M06-SX gives a N_S center (site 1 of 3) in Pb₅SnS₃Se₃ (P3m1) (1 in every 9 substituted) a computed largest gap near E_F of 0.582 eV and a computed energy gap between occupied and unoccupied states of 0.000 eV. DD-RSH-CAM predicts that CsRb2Au3As2 (R-3m) has a computed largest gap near E_F of 2.121 eV and a computed energy gap between occupied and unoccupied states of 2.121 eV. evGW@r2SCAN predicts that a Hf_W center in scheelite SrWO₄ (I4₁/a) (25% Hf substitution) (remark: doubtful: the cells may differ in a second way, such as a distortion that only some of them made, so their differences needn't come from the stated change) has a computed largest gap near E_F of 3.571 eV and a computed energy gap between occupied and unoccupied states of 2.486 eV. RS-DDH gives a neutral Sb-on-Cl antisite (site 1 of 2) in K2NaSbCl6 (R3) (30-atom cell) a computed largest gap near E_F of 3.348 eV and a computed energy gap between occupied and unoccupied states of 3.348 eV. HISS gives Ge₂As₂Te₅ (P-3m1) a computed largest gap near E_F of 0.587 eV and a computed energy gap between occupied and unoccupied states of 0.587 eV. hybrid DFT (HSE06) gives Sn substituting for Al in AgAlS2 (P3m1) (1 in 9) a computed largest gap near E_F of 1.781 eV and a computed energy gap between occupied and unoccupied states of 0.000 eV. As measured, undoped AgAlS2 (chalcopyrite, I-42d) has a band gap of 3.13 eV. HISS gives Mg₂CrCo₃S₈ (R-3m) (remark: not the ground state) a computed largest gap near E_F of 2.211 eV, a computed energy gap between occupied and unoccupied states of 2.211 eV and a largest atomic spin magnetic moment of 2.942 μB. r2SCAN+D3(BJ)-ATM gives an Ag_Ca center in CaWO₄ (P2/c) (1 in every 4 substituted) a computed largest gap near E_F of 2.479 eV and a computed energy gap between occupied and unoccupied states of 0.074 eV.